According to r²SCAN, YSc11 (P6/mmm, #191) has a ρ × λ (worst axis) of 78.4 ×10⁻¹⁶ Ω m² and a spin polarisation of the current of 0.0 %.
According to r²SCAN, Zr6ZnN (P-1) has a ρ × λ (worst axis) of 28.2 ×10⁻¹⁶ Ω m².
At the r²SCAN level, TiNi12 (I4/mmm, #139) shows a ρ × λ (worst axis) of 11.0 ×10⁻¹⁶ Ω m² and a spin polarisation of the current of 31 %.
According to r²SCAN, Ag3GeBr2F6 (C2/m, #12) has a ρ × λ (worst axis) of 90.7 ×10⁻¹⁶ Ω m² and a spin polarisation of the current of -32 %.
According to r²SCAN, ErPdTl (P-62m, #189) has a ρ × λ (worst axis) of 28.8 ×10⁻¹⁶ Ω m².
At the r²SCAN level, FeNi3 (Pnma) shows a ρ × λ (worst axis) of 13.5 ×10⁻¹⁶ Ω m² and a spin polarisation of the current of 77 %.
According to r²SCAN, LaFePdSb2 (P2_1/m, #11) has a ρ × λ (worst axis) of 47.9 ×10⁻¹⁶ Ω m².
At the r²SCAN level, Y3IrGe3 (C2/m, #12) shows a ρ × λ (worst axis) of 46.1 ×10⁻¹⁶ Ω m².
At the r²SCAN level, Ti3Rh2Cu (P4/mmm) shows a ρ × λ (worst axis) of 59.8 ×10⁻¹⁶ Ω m².
At the r²SCAN level, Hf6Ru5Ir (Immm) shows a ρ × λ (worst axis) of 21.0 ×10⁻¹⁶ Ω m².
According to r²SCAN, SrCuZn3 (Cmcm, #63) has a ρ × λ (worst axis) of 17.5 ×10⁻¹⁶ Ω m².
According to r²SCAN, Ba8RhPd2Pt (Cmmm) has a ρ × λ (worst axis) of 66.6 ×10⁻¹⁶ Ω m².